## monoclinic Mo5Ti (space group C2/m, no. 12)
r²SCAN results
elastic constant (C11): 360 GPa
elastic constant (C12): 202 GPa
elastic constant (C13): 167 GPa
elastic constant (C22): 377 GPa
elastic constant (C23): 155 GPa
elastic constant (C33): 410 GPa

## tetragonal Al5Pd4Mn (space group P4/mmm, no. 123)
r²SCAN results
elastic constant (C11): 188 GPa
elastic constant (C12): 120 GPa
elastic constant (C13): 136 GPa
elastic constant (C33): 170 GPa
elastic constant (C44): 96.3 GPa
elastic constant (C66): 93.7 GPa

## tetragonal InSr4Ba3 (space group P4/mmm, no. 123)
r²SCAN results
elastic constant (C11): 27.2 GPa
elastic constant (C12): 1.9 GPa
elastic constant (C13): 6.9 GPa
elastic constant (C33): 29.6 GPa
elastic constant (C44): 9.5 GPa
elastic constant (C66): 4.3 GPa

## rhombohedral Ba7TiB6O18 (space group R-3, no. 148)
r²SCAN results
elastic constant (C11): 99.3 GPa
elastic constant (C12): 36.8 GPa
elastic constant (C13): 55.2 GPa
elastic constant (C33): 136 GPa
elastic constant (C44): 29.6 GPa
elastic constant (C14): 0.2 GPa

## monoclinic ZnHf2Si (space group P21/m, no. 11)
r²SCAN results
elastic constant (C46): 23.6 GPa

## tetragonal VNbO4 (space group I41md, no. 109)
r2SCAN+U results
elastic constant (C11): 471 GPa
elastic constant (C12): 32.4 GPa
elastic constant (C13): 152 GPa
elastic constant (C33): 379 GPa
elastic constant (C44): 89.2 GPa
elastic constant (C66): 45.8 GPa

## CaNiVO(PO4)2 (space group Pnma)
r2SCAN+U results
elastic constant (C44): 39.8 GPa
elastic constant (C55): 35.0 GPa
elastic constant (C66): 64.6 GPa

## V2PdN (space group Pmmn)
r²SCAN results
elastic constant (C11): 362 GPa
elastic constant (C12): 129 GPa
elastic constant (C13): 103 GPa
elastic constant (C22): 428 GPa
elastic constant (C23): 146 GPa
elastic constant (C33): 364 GPa